Calculations on Ba<sub>2</sub>NCl in #166 with r2SCAN+rVV10 shifted to the HSE06 gap yield a calculated onset energy in excess of the band gap E<sub>g</sub> of 0.43 eV, a direct absorption edge (α = 10 μm⁻¹) of 2.96 eV, a direct absorption coefficient at 589 nm of 0.23 per μm and an ideal solar cell efficiency for a 0.5 μm thick absorber with direct absorption only of 14.1 %. With r2SCAN+rVV10 shifted to the HSE06 gap, we obtain for C<sub>12</sub>H<sub>8</sub>FeN<sub>4</sub>S<sub>2</sub> in #15 a calculated onset energy in excess of the band gap E<sub>g</sub> of 0.00 eV, a direct absorption edge (α = 10 μm⁻¹) of 2.68 eV, a direct absorption coefficient at 589 nm of 0.00 per μm and an ideal solar cell efficiency for a 0.5 μm thick absorber with direct absorption only of 13.5 %. With r2SCAN shifted to the HSE06 gap, we obtain for PtCs<sub>4</sub>S in #123 a calculated onset energy in excess of the band gap E<sub>g</sub> of 0.33 eV, a direct absorption edge (α = 10 μm⁻¹) of 3.18 eV, a direct absorption coefficient at 589 nm of 0.00 per μm and an ideal solar cell efficiency for a 0.5 μm thick absorber with direct absorption only of 12.8 %. With r2SCAN+U+rVV10 shifted to the HSE06 gap, we obtain for MoS2Br12 in C2/m a calculated onset energy in excess of the band gap E<sub>g</sub> of 0.10 eV, a direct absorption edge (α = 10 μm⁻¹) of 2.63 eV, a direct absorption coefficient at 589 nm of 6.7 per μm and an ideal solar cell efficiency for a 0.5 μm thick absorber with direct absorption only of 26.9 %. With r2SCAN+rVV10 shifted to the HSE06 gap, we obtain for AlCdSbSe in #160 a calculated onset energy in excess of the band gap E<sub>g</sub> of 0.56 eV, a direct absorption edge (α = 10 μm⁻¹) of 3.00 eV, a direct absorption coefficient at 589 nm of 2.3 per μm and an ideal solar cell efficiency for a 0.5 μm thick absorber with direct absorption only of 22.5 %. Calculations on CrLiS<sub>2</sub> in #164 with r2SCAN shifted to the HSE06 gap yield a calculated onset energy in excess of the band gap E<sub>g</sub> of 0.35 eV, a direct absorption edge (α = 10 μm⁻¹) of 2.98 eV, a direct absorption coefficient at 589 nm of 0.00 per μm and an ideal solar cell efficiency for a 0.5 μm thick absorber with direct absorption only of 5.8 %. With r2SCAN shifted to the HSE06 gap, we obtain for tetragonal Cu<sub>2</sub>BaS<sub>2</sub> a calculated onset energy in excess of the band gap E<sub>g</sub> of 0.00 eV, a direct absorption edge (α = 10 μm⁻¹) of 2.66 eV, a direct absorption coefficient at 589 nm of 4.0 per μm and an ideal solar cell efficiency for a 0.5 μm thick absorber with direct absorption only of 32.1 %. Calculations on Sr3Ca5Mn7TiO24 in Cm with r2SCAN+U shifted to the HSE06 gap yield a calculated onset energy in excess of the band gap E<sub>g</sub> of 0.46 eV, a direct absorption edge (α = 10 μm⁻¹) of 2.66 eV, a direct absorption coefficient at 589 nm of 0.00 per μm and an ideal solar cell efficiency for a 0.5 μm thick absorber with direct absorption only of 10.9 %. Calculations on AuBiSrTe<sub>3</sub> in #11 with r2SCAN shifted to the HSE06 gap with spin–orbit coupling yield a calculated onset energy in excess of the band gap E<sub>g</sub> of 0.46 eV, a direct absorption edge (α = 10 μm⁻¹) of 1.51 eV, a direct absorption coefficient at 589 nm of 40 per μm and an ideal solar cell efficiency for a 0.5 μm thick absorber with direct absorption only of 6.1 %. With r2SCAN+rVV10 shifted to the HSE06 gap, we obtain for beta-Cu2HgI4 in I-42m a calculated onset energy in excess of the band gap E<sub>g</sub> of 0.01 eV, a direct absorption edge (α = 10 μm⁻¹) of 2.50 eV, a direct absorption coefficient at 589 nm of 5.2 per μm and an ideal solar cell efficiency for a 0.5 μm thick absorber with direct absorption only of 26.7 %. With r2SCAN+rVV10 shifted to the HSE06 gap, we obtain for Al<sub>2</sub>MgTe<sub>4</sub> in #166 a calculated onset energy in excess of the band gap E<sub>g</sub> of 0.39 eV, a direct absorption edge (α = 10 μm⁻¹) of 3.15 eV, a direct absorption coefficient at 589 nm of 1.0 per μm and an ideal solar cell efficiency for a 0.5 μm thick absorber with direct absorption only of 16.0 %. With r2SCAN+rVV10 shifted to the HSE06 gap, we obtain for MgSb<sub>2</sub>Se<sub>4</sub> in #12 a calculated onset energy in excess of the band gap E<sub>g</sub> of 0.38 eV, a direct absorption edge (α = 10 μm⁻¹) of 1.77 eV, a direct absorption coefficient at 589 nm of 17 per μm and an ideal solar cell efficiency for a 0.5 μm thick absorber with direct absorption only of 22.7 %. Calculations on MoNaKF<sub>6</sub> in #163 with r2SCAN+U shifted to the HSE06 gap yield a calculated onset energy in excess of the band gap E<sub>g</sub> of 3.24 eV, a direct absorption edge (α = 10 μm⁻¹) of 5.85 eV, a direct absorption coefficient at 589 nm of 0.00 per μm and an ideal solar cell efficiency for a 0.5 μm thick absorber with direct absorption only of 0.5 %. With r2SCAN shifted to the HSE06 gap, we obtain for KLu2CuS4 in Cmcm a calculated onset energy in excess of the band gap E<sub>g</sub> of 0.44 eV, a direct absorption edge (α = 10 μm⁻¹) of 3.88 eV, a direct absorption coefficient at 589 nm of 0.00 per μm and an ideal solar cell efficiency for a 0.5 μm thick absorber with direct absorption only of 8.5 %. With r2SCAN+U shifted to the HSE06 gap, we obtain for Cr<sub>2</sub>InMnO<sub>6</sub> in #1 a calculated onset energy in excess of the band gap E<sub>g</sub> of 0.04 eV, a direct absorption edge (α = 10 μm⁻¹) of 3.36 eV, a direct absorption coefficient at 589 nm of 0.00 per μm and an ideal solar cell efficiency for a 0.5 μm thick absorber with direct absorption only of 8.1 %. Calculations on SnKH<sub>3</sub> in #11 with r2SCAN shifted to the HSE06 gap yield a calculated onset energy in excess of the band gap E<sub>g</sub> of 0.05 eV, a direct absorption edge (α = 10 μm⁻¹) of 3.00 eV, a direct absorption coefficient at 589 nm of 0.00 per μm and an ideal solar cell efficiency for a 0.5 μm thick absorber with direct absorption only of 9.1 %. With r2SCAN shifted to the HSE06 gap with spin–orbit coupling, we obtain for Pb<sub>4</sub>GeTeS<sub>4</sub> in #160 a calculated onset energy in excess of the band gap E<sub>g</sub> of 0.05 eV, a direct absorption edge (α = 10 μm⁻¹) of 1.27 eV, a direct absorption coefficient at 589 nm of 39 per μm and an ideal solar cell efficiency for a 0.5 μm thick absorber with direct absorption only of 13.8 %. Calculations on MnMg<sub>2</sub>N<sub>3</sub> in #36 with r2SCAN shifted to the HSE06 gap yield a calculated onset energy in excess of the band gap E<sub>g</sub> of 0.00 eV, a direct absorption edge (α = 10 μm⁻¹) of 2.92 eV, a direct absorption coefficient at 589 nm of 5.3 per μm and an ideal solar cell efficiency for a 0.5 μm thick absorber with direct absorption only of 25.6 %. With r2SCAN shifted to the HSE06 gap with spin–orbit coupling, we obtain for Cs4BeBi2 in R-3m a calculated onset energy in excess of the band gap E<sub>g</sub> of 0.50 eV, a direct absorption edge (α = 10 μm⁻¹) of 2.10 eV, a direct absorption coefficient at 589 nm of 10 per μm and an ideal solar cell efficiency for a 0.5 μm thick absorber with direct absorption only of 20.4 %. Calculations on DyH2Br in R-3m with r2SCAN+rVV10 shifted to the HSE06 gap (remark: 4f levels left out) yield a calculated onset energy in excess of the band gap E<sub>g</sub> of 0.32 eV, a direct absorption edge (α = 10 μm⁻¹) of 2.71 eV, a direct absorption coefficient at 589 nm of 0.00 per μm and an ideal solar cell efficiency for a 0.5 μm thick absorber with direct absorption only of 7.4 %. Calculations on C<sub>22</sub>H<sub>17</sub>As in #4 with r2SCAN+rVV10 shifted to the HSE06 gap yield a calculated onset energy in excess of the band gap E<sub>g</sub> of 0.04 eV, a direct absorption edge (α = 10 μm⁻¹) of 2.64 eV, a direct absorption coefficient at 589 nm of 0.00 per μm and an ideal solar cell efficiency for a 0.5 μm thick absorber with direct absorption only of 9.0 %. Calculations on Mn2FeTa6O18 in C2/m with r2SCAN+U shifted to the HSE06 gap yield a calculated onset energy in excess of the band gap E<sub>g</sub> of 0.35 eV, a direct absorption edge (α = 10 μm⁻¹) of 3.48 eV, a direct absorption coefficient at 589 nm of 0.00 per μm and an ideal solar cell efficiency for a 0.5 μm thick absorber with direct absorption only of 4.0 %. With r2SCAN shifted to the HSE06 gap, we obtain for Ag<sub>5</sub>LiF<sub>8</sub> in #5 a calculated onset energy in excess of the band gap E<sub>g</sub> of 0.12 eV, a direct absorption edge (α = 10 μm⁻¹) of 1.56 eV, a direct absorption coefficient at 589 nm of 44 per μm and an ideal solar cell efficiency for a 0.5 μm thick absorber with direct absorption only of 28.3 %. Calculations on InAuSe<sub>2</sub> in #113 with r2SCAN+rVV10 shifted to the HSE06 gap yield a calculated onset energy in excess of the band gap E<sub>g</sub> of 0.21 eV, a direct absorption edge (α = 10 μm⁻¹) of 2.87 eV, a direct absorption coefficient at 589 nm of 0.00 per μm and an ideal solar cell efficiency for a 0.5 μm thick absorber with direct absorption only of 9.3 %. With r2SCAN+rVV10 shifted to the HSE06 gap, we obtain for Mg<sub>4</sub>CsSbP<sub>2</sub> in #123 a calculated onset energy in excess of the band gap E<sub>g</sub> of 0.48 eV, a direct absorption edge (α = 10 μm⁻¹) of 3.30 eV, a direct absorption coefficient at 589 nm of 1.0 per μm and an ideal solar cell efficiency for a 0.5 μm thick absorber with direct absorption only of 17.5 %. Calculations on Rb<sub>3</sub>P<sub>2</sub>Br<sub>9</sub> in #164 with r2SCAN+rVV10 shifted to the HSE06 gap yield a calculated onset energy in excess of the band gap E<sub>g</sub> of 0.05 eV, a direct absorption edge (α = 10 μm⁻¹) of 2.42 eV, a direct absorption coefficient at 589 nm of 1.3 per μm and an ideal solar cell efficiency for a 0.5 μm thick absorber with direct absorption only of 20.0 %. With r2SCAN+rVV10 shifted to the HSE06 gap, we obtain for C38H18O12S2 in P-1 a calculated onset energy in excess of the band gap E<sub>g</sub> of 0.06 eV, a direct absorption edge (α = 10 μm⁻¹) of 2.86 eV, a direct absorption coefficient at 589 nm of 0.00 per μm and an ideal solar cell efficiency for a 0.5 μm thick absorber with direct absorption only of 12.2 %. With r2SCAN+U shifted to the HSE06 gap, we obtain for VNbPaO<sub>6</sub> in #163 a calculated onset energy in excess of the band gap E<sub>g</sub> of 0.03 eV, a direct absorption edge (α = 10 μm⁻¹) of 2.37 eV, a direct absorption coefficient at 589 nm of 0.00 per μm and an ideal solar cell efficiency for a 0.5 μm thick absorber with direct absorption only of 20.1 %. Calculations on Ra<sub>3</sub>As<sub>2</sub>S<sub>8</sub> in #164 with r2SCAN+rVV10 shifted to the HSE06 gap yield a calculated onset energy in excess of the band gap E<sub>g</sub> of 0.43 eV, a direct absorption edge (α = 10 μm⁻¹) of 4.02 eV, a direct absorption coefficient at 589 nm of 0.00 per μm and an ideal solar cell efficiency for a 0.5 μm thick absorber with direct absorption only of 6.5 %. Calculations on HgCu<sub>2</sub>I<sub>3</sub>Cl in #8 with r2SCAN+rVV10 shifted to the HSE06 gap yield a calculated onset energy in excess of the band gap E<sub>g</sub> of 0.03 eV, a direct absorption edge (α = 10 μm⁻¹) of 2.26 eV, a direct absorption coefficient at 589 nm of 7.9 per μm and an ideal solar cell efficiency for a 0.5 μm thick absorber with direct absorption only of 31.2 %. Calculations on RhPtAgO<sub>4</sub> in #74 with r2SCAN shifted to the HSE06 gap yield a calculated onset energy in excess of the band gap E<sub>g</sub> of 0.17 eV, a direct absorption edge (α = 10 μm⁻¹) of 2.52 eV, a direct absorption coefficient at 589 nm of 0.00 per μm and an ideal solar cell efficiency for a 0.5 μm thick absorber with direct absorption only of 13.4 %. Calculations on Pb<sub>3</sub>GeBr<sub>6</sub>Cl<sub>2</sub> in #12 with r2SCAN shifted to the HSE06 gap with spin–orbit coupling yield a calculated onset energy in excess of the band gap E<sub>g</sub> of 0.19 eV, a direct absorption edge (α = 10 μm⁻¹) of 3.07 eV, a direct absorption coefficient at 589 nm of 0.00 per μm and an ideal solar cell efficiency for a 0.5 μm thick absorber with direct absorption only of 10.2 %.